SnGe2Si9 (#8); GFN1-xTB (tight binding) (remark: doubtful: the gap is so narrow that the bands may be inverted); hole mass (harmonic mean over directions) 0.233 m_e